Calculated properties

RPBE predicts that a single Os adatom on Ir(111) (remark: the same calculation in r2SCAN+rVV10 missed its lab check on metal adatoms; functionals disagree on its spin) has an adsorption energy relative to the free atom (negative = bound) of -5.061 eV.
B3LYP-D4/C-PCM predicts that the first transition state in water of acid Ge-O bond hydrolysis in Ge(OH)3-OGe(OH)3, cluster model of GeO2, with H3O⁺ (6 further explicit waters, etchant at 1 mol/L, associative path; at this point: Ge-O forms) has a germanium–oxygen separation along the bond to the leaving group of 1.772 angstrom, an absolute value of the imaginary frequency of 71 cm^-1, a bond-forming Ge–O distance of 2.549 angstrom and a ∠(forming bond, bond to LG) of 83 degrees.
transition-state theory with Eckart tunneling on PW6B95-D3(BJ)//ωB97X-D3(BJ) gives the gas-phase silylation Sc(Me-amd)Cp2 + SiH4 → Sc(Me-amd)(SiH3)Cp + CpH (Me-amd: N,N'-dimethylacetamidinate) (remark: not checked against measurements) a log₁₀ of the rate coefficient in cm³ molecule⁻¹ s⁻¹ at 100 °C in the high-pressure limit of -38.4, a log₁₀ of the rate coefficient in cm³ molecule⁻¹ s⁻¹ at 200 °C in the high-pressure limit of -33.2, a log₁₀ of the rate coefficient in cm³ molecule⁻¹ s⁻¹ at 300 °C in the high-pressure limit of -29.8 and a log₁₀ of the rate coefficient in cm³ molecule⁻¹ s⁻¹ at 400 °C in the high-pressure limit of -27.4.
PBEsol on HSE06 geometries gives F on O's site next to a vacancy of Ga in beta-Ga2O3 (C2/m) (charge 0, spin 1, on the Ga site with 4 O at a mean 1.84 Å and the O site with 3 Ga at a mean 1.91 Å, about C1 symmetry, nucleus: F with 2 Ga at 1.95 to 1.97 Å, part of the defect, 7.39 Å from the atom with the most spin) a net spin within the atom's Voronoi cell of 0.001 electrons.
PBEsol predicts that ZrO2 in the polar orthorhombic phase (space group Pca2_1, No. 29) with uncompensated V_O on 3.12% of O sites ((001) film at -2% biaxial strain, Zr32O62 cell, uniform polarization reversal with the polar and spacer layers swapping roles) (remark: the same calculation in r2SCAN+rVV10 missed its lab check; an electronic state is unsure; real films switch at far lower fields) has an Ec (intrinsic, max. path slope, forward) of 11.2 MV/cm and an ideal coercive field from the steepest point of the switching energy profile, backward of 7.8 MV/cm.
collision-limit rate theory on PW6B95-D3(BJ)//ωB97X-D3(BJ) predicts that the homogeneous gas reaction in which Ta(CH3)Cl4 and Al(CH3)3 swap ligands to yield Ta(CH3)2Cl3 and Al(CH3)2Cl (remark: not checked against measurements; no saddle was found, and the real rate may be far lower) has a log10 rate constant (upper bound, cm3 molecule-1 s-1, 100 °C, high-P limit) of -9.5, a log10 rate constant (upper bound, cm3 molecule-1 s-1, 200 °C, high-P limit) of -9.5, a log10 rate constant (upper bound, cm3 molecule-1 s-1, 300 °C, high-P limit) of -9.5 and a log10 rate constant (upper bound, cm3 molecule-1 s-1, 400 °C, high-P limit) of -9.4.
PBEsol on HSE06 geometries gives the complex formed by C substituting for N and Zn substituting for Al (CN–ZnAl) in wurtzite AlN (charge -1, spin 1/2, about C3v symmetry, nucleus: Al with 4 N at 1.89 to 1.93 Å, 2.86 Å from the atom with the most spin) (remark: the isotropic part lacks core polarization) an isotropic ²⁷Al HFCC of 2.33 MHz and an axial part b of the aluminum-27 hyperfine interaction (A∥ = A_iso + 2b) of 0.56 MHz.
r²SCAN+rVV10 predicts that the etch step (*Ge)2(*GeBr)GeBr + NH3(g) → (*Ge)2(*GeBr)Ge(NH2) + HBr(g) (NH3 replacing Br) on Ge(100)(2×1) with two Br atoms per dimer (one on each Ge) (1.28 nm² cell) has a change in perpendicular dipole moment per cell from the starting surface to the end of the step (positive towards the vacuum, any evolved gas removed) of 0.14 e Å.
rev-vdW-DF2 predicts that a single Ni adatom on bare β-Si3N4(0001) (remark: the same calculation in r2SCAN+rVV10 missed its lab check on metal adatoms; the program warned about an electronic state; functionals disagree on its spin; the surface is metastable, as it has a lower form) has an adsorption energy relative to the free atom (negative = bound) of -4.534 eV.
r²SCAN+rVV10 gives fluorinated α-Al2O3(0001), with 15.3 bridging F per nm², after adsorbing 2.9 HF per nm² (1.37 nm² cell) (remark: a rebuilt layer, which a real surface needn't reach) a mean net atomic charge (Bader) before modification, surface O that gains 1 added H neighbors of -1.72 e, a q_O from Bader analysis, averaged over surface O with 1 bonded added H, after modification of -1.53 e, an average initial length of the O–Al back bonds left unbroken by the modification, for surface O atoms that bond to 1 added H of 1.914 angstrom and an average length of the unbroken O–Al back bonds after surface modification, for surface O atoms with 1 added H attached of 1.953 angstrom.
LAK on r²SCAN geometries gives an O atom (bonded to 3 Ga at 1.84 to 1.89 Å) in a-GaZnO (Ga:Zn = 5:1) (defect-free, quenched sample 4) (remark: such values missed their lab check; a learned potential made the glass) a nuclear quadrupole coupling constant C_Q of ¹⁷O of 5.22 MHz.
HISS predicts that an interfacial Ge dangling bond (Si₂Ge back-bonds) at SiO2 on unstrained Si0.25Ge0.75(001) (1.4 Å into the Si0.25Ge0.75 from interface 1, total charge 0, reaction: Ge• + NH3 → Ge-NH2 + H) (remark: one path at one site in one model; the bonds that change differ from those named; the released atom ends up bonded, not free; an end point may not be fully relaxed; the products have a lower arrangement; not checked against measurements) has a reverse activation energy of 1.07 eV.
HSE06 predicts that Al substituting for C (AlC) in 4H-SiC (on the quasi-cubic site of C, net spin 1 μB at charge +2 and 2 μB at charge +1, in a metastable form at charge +1) (remark: the same atoms are lower as another defect; the spin is unsure; a lower electronic state was found; the carrier changes its orbital on the way; such barriers missed their lab check, and real ones can be far lower) has a Marcus barrier for conduction-band electron capture by the +2 charge state of 0.43 eV and an Eb (Marcus), hole capture, q = +1 of 0.01 eV.
rev-vdW-DF2 predicts that an ordered monolayer of the aminosilane C22H49NSi (O-H* + R-SiMe2(NMe2) → O-SiMe2R* + HNMe2, R = octadecyl) on hydroxylated m-HfO2 (001) facet with 7.6 bridging OH groups per nm² (2.53 molecules per nm², 2 per cell) (remark: not checked against measurements) has an energy change per molecule on reaction of the gas with the uncoated surface (negative if energy is released) of -2.05 eV and a SAM formation energy per area vs the unfunctionalized surface and gas-phase precursor (favorable when negative) of -5.2 eV/nm².
TASK predicts that near-interface N_O plus F in an a-Al2O3/a-InGaZnO4 stack (2.5 Å into the amorphous InGaZnO4 from interface 1) (remark: one site in one model; includes a wider rearrangement of the stack; an unsure charge correction; the same calculation in HSE06 missed its lab check) has a Fermi level above the amorphous InGaZnO4 VBM at which charge states +4 and -2 have equal formation energy of 1.14 eV.
r²SCAN predicts that an O atom (bonded to 1 In, 1 Ga and 1 Zn; to 1 In, 1 Ga and 2 Zn without the defect; 2.92 Å from the defect) at an O vacancy (charge +2; the missing O was bonded to 1 In, 2 Ga and 1 Zn; nearest metals Ga at 2.1 Å, Ga at 2.3 Å, In at 2.7 Å, Ga at 3.0 Å and Zn at 3.0 Å) in amorphous InGaZnO_x (In/Ga/Zn molar ratio 2/1/1) (remark: such values missed their lab check; a learned potential made the glass; includes a lasting rearrangement of the glass) has a nuclear quadrupole coupling constant C_Q of ¹⁷O of 2.47 MHz and an EFG asymmetry parameter η of 0.82.
r²SCAN ΔSCF on HSE06+D3(BJ) geometries gives a Hf atom (bonded to 6 O at 1.96 to 2.23 Å; 4.9 Å from the defect's centre; 2.9 Å into the amorphous HfO2 from the interface) at interstitial H (charge +1; 1.7 Å into the amorphous HfO2 from the interface) in a stack of amorphous HfO2 on monolayer WSe2 (remark: atoms' shifts narrowly missed their lab check; one small model of the interface; includes a wider rearrangement of the stack; the frozen core made Hf's shifts 21% too large in test molecules) a Hf 4f core-level shift relative to the same atom in the defect-free structure of 0.09 eV.
LAK on r²SCAN geometries predicts that an O atom (of a hydroxyl; neighbours Zn at 1.93 Å (which has 4 O), Zn at 2.19 Å (5 O), In at 2.44 Å (6 O); H at 0.986 Å; 0.99 Å from the defect) at interstitial H (charge -1; as a hydroxyl; nearest metals Zn at 2.5 Å, Zn at 2.6 Å, In at 2.7 Å, In at 2.8 Å and In at 2.9 Å) in a-InZnO (In:Zn = 2:1) (remark: such values missed their lab check; a learned potential made the glass; metals trap two of the electrons, and in HSE06 such forms are almost never as stable as charge +1; includes a lasting rearrangement of the glass) has a nuclear quadrupole coupling constant C_Q of ¹⁷O of -4.72 MHz and an EFG asymmetry parameter η of 0.69.
HSE06 on r²SCAN geometries predicts that an O atom (bonded to 3 In and 1 Zn; 3.96 Å from the defect) at an O vacancy (charge +2; the missing O was bonded to 4 In; nearest metals In at 2.1 Å, In at 2.2 Å, In at 2.5 Å, In at 2.7 Å and In at 3.0 Å) in amorphous In-Ga-Zn oxide (In:Ga:Zn = 10:1:1) (remark: such values missed their lab check; a learned potential made the glass; includes a lasting rearrangement of the glass) has a nuclear quadrupole coupling constant C_Q of ¹⁷O of -2.80 MHz.
optB88-vdW//rev-vdW-DF2 gives the reaction Ti(CH3)Cl3* + SiH3* → Ti(CH3)Cl2* + SiH3Cl* on Si/Ti-terminated Ti5Si3(0001) (remark: the same calculation in rev-vdW-DF2 missed its lab check; the program warned about an electronic state; a lower minimum lies just before the saddle; no saddle was found on the path) an energy barrier of the proposed pathway from the isolated adsorbed reactants of 1.11 eV.
harmonic transition-state theory on rev-vdW-DF2 gives Ru(CO)5* → Ru(CO)4* + CO* on Ru(0001) precovered with 7.5 H atoms/nm² (1.59 nm² cell) (remark: this method missed its lab check on clean surfaces' barriers; may be too fast, as any rise to the separated fragments isn't counted) a log10(reaction probability per collision from the gas) at 300 °C, site blocking by the layer ignored of 0.0.
r²SCAN gives La diffusing by the vacancy mechanism in CoSi2 (Fm-3m) (on Si's site, paired with a vacancy of Si) (remark: not checked against measurements; a structure wasn't relaxed in its final electronic state; an upper bound; activation energies built on it missed their lab check) a barrier to long-range 3D migration of 3.96 eV.
transition-state theory with Eckart tunneling on r²SCAN-D4//ωB97X-D3(BJ) predicts that the protolytic elimination of HCl from InClI2 + HI to form InI3 in the gas phase (remark: the same calculation in ωB97M-V missed its lab check on rates; overstated, as the saddle lies below the reactants) has a log₁₀ of the rate coefficient in cm³ molecule⁻¹ s⁻¹ at 100 °C in the high-pressure limit of -10.3, a log₁₀ of the rate coefficient in cm³ molecule⁻¹ s⁻¹ at 200 °C in the high-pressure limit of -11.0, a log₁₀ of the rate coefficient in cm³ molecule⁻¹ s⁻¹ at 300 °C in the high-pressure limit of -11.4 and a log₁₀ of the rate coefficient in cm³ molecule⁻¹ s⁻¹ at 400 °C in the high-pressure limit of -11.7.
optB86b-vdW on r²SCAN geometries predicts that Be on Ni's site in Ni3Si (Pm-3m) (remark: not checked against measurements) has a solution energy of Be relative to bulk Be and bulk Ni of -0.24 eV.